DFT results

According to DFT-PBEsol, Sc2RuSi (space group Fm-3m) has a volume of 16.4 Å³/atom.
At the DFT (r2SCAN) level, tetragonal Zr3Zn intermetallic (space group I4/mmm, No. 139) shows a volume of 20.6 Å³/atom.